Calculated properties

hybrid DFT (HSE06) run on wulfenite (PbMoO4) [I41/a] finished: theoretical Eg = 3.75 eV
hybrid DFT (HSE06) run on In2BaP2 [P21/m] finished: theoretical Eg = 0.95 eV